RbTlCoO3 [#2]
functional: r2SCAN+U shifted to the HSE06 gap
refractive index at 589 nm in a direction 14° from the b axis: 1.95
refractive index (589 nm, 48° from c): 2.17
RI at 589 nm (vibration direction 38° from a): 2.31

C4H14O8P2Zn [C2/c]
functional: r2SCAN+rVV10 shifted to the HSE06 gap
RI at 589 nm (vibration direction 50° from a): 1.55
refractive index for 589 nm light polarised parallel to the b-axis: 1.55
refractive index (589 nm, 24° from c): 1.57

Rb2(N3)I [#127]
functional: r2SCAN shifted to the HSE06 gap+SOC
ordinary refractive index at 589 nm: 1.88
index of refraction for c-polarized light (589 nm): 1.66

RaAuF6 [#2]
functional: r2SCAN shifted to the HSE06 gap
refractive index at 589 nm in a direction 39° from the b axis: 1.77
refractive index along a* (λ = 589 nm): 1.80
refractive index (589 nm, 45° from c): 2.02

SrGeAs2 [#122]
functional: r2SCAN+rVV10 shifted to the HSE06 gap
ordinary refractive index at 589 nm: 4.32
index of refraction for c-polarized light (589 nm): 3.93

K3GdV2O8 [P21/m]
functional: r2SCAN shifted to the HSE06 gap
refractive index for 589 nm light polarised parallel to the b-axis: 1.90
RI at 589 nm (vibration direction 16° from a): 1.90
refractive index (589 nm, 16° from c): 1.92

Rb2TbBiSe4 [#10]
functional: r2SCAN+rVV10 shifted to the HSE06 gap
principal refractive index at 589 nm (axis nearly normal to the ab plane): 2.63
RI at 589 nm (vibration direction 5° from a): 2.96
refractive index for 589 nm light polarised parallel to the b-axis: 2.98

CsNH2SO3 [Pnma]
functional: r2SCAN shifted to the HSE06 gap
real part of the refractive index for E ∥ a at 589 nm: 1.57
refractive index for 589 nm light polarised parallel to the b-axis: 1.58
index of refraction for c-polarized light (589 nm): 1.56

Rb2KCrI6 [#148]
functional: r2SCAN+U+rVV10 shifted to the HSE06 gap
ordinary refractive index at 589 nm: 2.27
index of refraction for c-polarized light (589 nm): 2.33

RaTe2 [C2/c]
functional: r2SCAN+rVV10 shifted to the HSE06 gap
real part of the refractive index for E ∥ a at 589 nm: 2.39
refractive index for 589 nm light polarised parallel to the b-axis: 1.88
RI (λ = 589 nm, ⊥ ab plane): 2.34

NpCl3 [Cmcm]
functional: r2SCAN+rVV10 shifted to the HSE06 gap
real part of the refractive index for E ∥ a at 589 nm: 2.07
refractive index for 589 nm light polarised parallel to the b-axis: 1.94
index of refraction for c-polarized light (589 nm): 2.00

defect chalcopyrite zinc aluminum telluride
functional: r2SCAN shifted to the HSE06 gap+SOC
ordinary refractive index at 589 nm: 2.98
index of refraction for c-polarized light (589 nm): 2.99